Compound, System, Theory, Remark, Transition level above valence band of 4H-SiC (+2/+1) [eV], Transition level above valence band of 4H-SiC (+2/0) [eV], Transition level above valence band of 4H-SiC (+1/0) [eV], Transition level above valence band of 4H-SiC (0/-1) [eV]
O vacancy near the interface of nitrided SiO2 on 4H-SiC(11-20), "0.6 Å deep in the a-SiO2 layer measured from interface 1, bonded to 2 Si", r²SCAN, one site in one model; one charge is only metastable; the same calculation in HSE06 missed its lab check, -0.13, -0.14, -0.14, 4.24